crystal, symmetry, case, method, remark, result
Ba2CuO2Se, P4/mmm, "neutral Ba interstitial, 24-atom cell", PW91+U, -, D(E) averaged from about 0.4 eV below to about 0.4 eV above EF 0.085 states/eV per atom
ordered NbW0.5Mo0.5Se4, "Pmm2, no. 25", "neutral Nb vacancy defect (VNb) (site 2 of 2), 24-atom cell", revTPSS, -, D(E) averaged from about 0.4 eV below to about 0.4 eV above EF 0.279 states/eV per atom
NiAs-type PtSn, P63/mmc, -, rSCAN, -, D(E) averaged from about 0.4 eV below to about 0.4 eV above EF 0.325 states/eV per atom
copper, -, "substitutional Zn dopant (ZnCu), 1 in 27", PBEsol, doubtful, D(E) averaged from about 0.4 eV below to about 0.4 eV above EF 0.285 states/eV per atom
TaMoS2Te2, "P3m1, no. 156", -, PBE+D3(BJ), doubtful, D(E) averaged from about 0.4 eV below to about 0.4 eV above EF 0.453 states/eV per atom
ordered Al0.5In1.5CO, "P3m1, no. 156", -, PBE, -, D(E) averaged from about 0.4 eV below to about 0.4 eV above EF 0.173 states/eV per atom
Sn3MoO8, "Immm, no. 71", -, LAK, -, D(E) averaged from about 0.4 eV below to about 0.4 eV above EF 0.230 states/eV per atom
Nb2CAs MAX phase, P63/mmc, -, r2SCAN, -, D(E) averaged from about 0.4 eV below to about 0.4 eV above EF 0.339 states/eV per atom
Ti3CN2, "I4/mmm, no. 139", "neutral C vacancy defect (VC), 30-atom cell", r2SCAN, -, D(E) averaged from about 0.4 eV below to about 0.4 eV above EF 0.384 states/eV per atom
titanium(II) selenide, "Pnma, no. 62", "Sn replacing Ti (SnTi), 12.5% Sn", PBEsol, -, D(E) averaged from about 0.4 eV below to about 0.4 eV above EF 0.639 states/eV per atom
α-SnO, P4/nmm, "P substituting for O, 1 in 16", LDA, -, D(E) averaged from about 0.4 eV below to about 0.4 eV above EF 0.117 states/eV per atom
α-titanium(III) chloride, -, -, r²SCAN+D3(BJ), -, D(E) averaged from about 0.4 eV below to about 0.4 eV above EF 0.601 states/eV per atom; spin polarization around the Fermi energy 99.87 %; largest local spin magnetic moment μ_spin 0.866 μB
SrHfPt2Bi2, "R3m, no. 160", -, PBE, -, D(E) averaged from about 0.4 eV below to about 0.4 eV above EF 0.223 states/eV per atom
LiCdPtSn, "F-43m, no. 216", -, r2SCAN, -, D(E) averaged from about 0.4 eV below to about 0.4 eV above EF 0.248 states/eV per atom
C14 Mg2Y, -, -, PBE, -, D(E) averaged from about 0.4 eV below to about 0.4 eV above EF 1.038 states/eV per atom
fluorite-type cobalt disilicide, -, -, LDA, doubtful, D(E) averaged from about 0.4 eV below to about 0.4 eV above EF 0.359 states/eV per atom
Pd3Pt3Ga2, "Fmmm, no. 69", -, PBE, doubtful, D(E) averaged from about 0.4 eV below to about 0.4 eV above EF 0.725 states/eV per atom
TaNbO3Se, "P31m, no. 157", -, optB86b-vdW, -, D(E) averaged from about 0.4 eV below to about 0.4 eV above EF 0.666 states/eV per atom
In3Na5O4, "Pmm2, no. 25", "Pb replacing In (PbIn) (3-fold site), 16.7% Pb", PBE, -, D(E) averaged from about 0.4 eV below to about 0.4 eV above EF 0.110 states/eV per atom
Nb2AlC MAX phase, P63/mmc, -, PBE, -, D(E) averaged from about 0.4 eV below to about 0.4 eV above EF 0.354 states/eV per atom
germanium, -, -, RPBE, -, D(E) averaged from about 0.4 eV below to about 0.4 eV above EF 0.046 states/eV per atom; maximum zone-centre phonon frequency ω_max of the modelled cell 286.4 cm-1
Ag2MnSiO4, "P-3m1, no. 164", "Pb replacing Ag (PbAg), under +3% of biaxial strain in the (0001) plane (on the ordered crystal's own axes), 25% Pb", PBE+U, -, D(E) averaged from about 0.4 eV below to about 0.4 eV above EF 0.208 states/eV per atom; spin polarization around the Fermi energy 56.70 %; total magnetic moment per cell 6.572 μB; largest local spin magnetic moment μ_spin 3.475 μB
LiCaSn, "P-6m2, no. 187", "Ni replacing Li (NiLi) (3-fold site), 1 in 12", r2SCAN, -, D(E) averaged from about 0.4 eV below to about 0.4 eV above EF 0.479 states/eV per atom
Ni2PAsS2, "P2_1, no. 4", -, revTPSS, -, D(E) averaged from about 0.4 eV below to about 0.4 eV above EF 0.508 states/eV per atom
Ta3ZrNb2N3, Cm, -, r2SCAN, -, D(E) averaged from about 0.4 eV below to about 0.4 eV above EF 0.317 states/eV per atom; mixing energy relative to TaNbN and TaZrN in the P31m structure -11.12 meV per atom
ordered NaAlSi0.5Ge0.5, "P4mm, no. 99", "Zr replacing Na (ZrNa) (next to 4 Al, 4 Ge, 4 Na and 1 Si), 1 in 8", PBE, -, D(E) averaged from about 0.4 eV below to about 0.4 eV above EF 0.319 states/eV per atom
YRe2SiC, "Cmcm, no. 63", -, PBE, -, D(E) averaged from about 0.4 eV below to about 0.4 eV above EF 0.508 states/eV per atom
RuPtAl2, "Fm-3m, no. 225", "Ga replacing Al (GaAl), 12.5% Ga", PBEsol, -, D(E) averaged from about 0.4 eV below to about 0.4 eV above EF 0.347 states/eV per atom
C15 ZrW2, -, "neutral Zr vacancy defect (VZr), 24-atom cell", BLYP, -, D(E) averaged from about 0.4 eV below to about 0.4 eV above EF 0.761 states/eV per atom
LaPd5, P6/mmm, "neutral Pd vacancy (8-fold site), 36-atom cell", rev-vdW-DF2, -, D(E) averaged from about 0.4 eV below to about 0.4 eV above EF 0.698 states/eV per atom
AgAl, "Pmmn, no. 59", under -1.2% of biaxial strain in the (010) plane, r2SCAN, -, D(E) averaged from about 0.4 eV below to about 0.4 eV above EF 0.254 states/eV per atom
MoGeSi, Pmn21, "neutral Ge vacancy (8-fold site), 24-atom cell", PBE, -, D(E) averaged from about 0.4 eV below to about 0.4 eV above EF 0.385 states/eV per atom